NiTi8O18 [C2/m] by r2SCAN => shear modulus μ 67 GPa, elastic modulus (E) 179 GPa
BiAlZr6Na [P4/nmm, no. 129] by r2SCAN => shear modulus μ 25 GPa, elastic modulus (E) 66 GPa
La3Al5O12 [Ia-3d] by r2SCAN => shear modulus μ 95 GPa, elastic modulus (E) 240 GPa
CrFe3Li4O8 [C222, no. 21] by r2SCAN+U => shear modulus μ 96 GPa, elastic modulus (E) 235 GPa
Hf2Sb [I4/mmm] by r2SCAN => shear modulus μ 32 GPa, elastic modulus (E) 88 GPa
EuB2O4 [P21/c] by r2SCAN => shear modulus μ 71 GPa, elastic modulus (E) 179 GPa
RhCoSi [Pnma, no. 62] by r2SCAN => shear modulus μ 93 GPa, elastic modulus (E) 244 GPa
ErPt [Pnma] by r2SCAN => shear modulus μ 38 GPa, elastic modulus (E) 103 GPa
TiTa3Si2 [Cmmm] by r2SCAN => shear modulus μ 128 GPa, elastic modulus (E) 320 GPa
Si2As2O7 [P-1] by r2SCAN+rVV10 => shear modulus μ 7 GPa, elastic modulus (E) 17 GPa
Al6Ag5O12 [P-62m, no. 189] by r2SCAN => shear modulus μ 53 GPa, elastic modulus (E) 144 GPa
Ti8N7 [P4_332, no. 212] by PBEsol => shear modulus μ 171 GPa, elastic modulus (E) 421 GPa
OsBa2O6 [P-3m1, no. 164] by r2SCAN => shear modulus μ 41 GPa, elastic modulus (E) 106 GPa
Nb3ScN6 [C2/m, no. 12] by r2SCAN => shear modulus μ 60 GPa, elastic modulus (E) 162 GPa
MoB6O12 [R-3] by r2SCAN+rVV10 => shear modulus μ 30 GPa, elastic modulus (E) 77 GPa
B3AsP2 [P3m1] by r2SCAN+rVV10 => shear modulus μ 161 GPa, elastic modulus (E) 363 GPa